Simulation summary

Crystal & Symmetry & Case & Method & Net spin on all the O atoms [electrons] & Net spin on all the P atoms [electrons] & Net spin on all the Si atoms [electrons] \\
\hline
α-quartz SiO2 & P3221 & P–vacancy complex (P_Si–V_Si), charge 0, spin 1/2, about C1 symmetry & DD-PBE0 on HSE06 geometries & 1.00 & 0.00 & 0.00 \\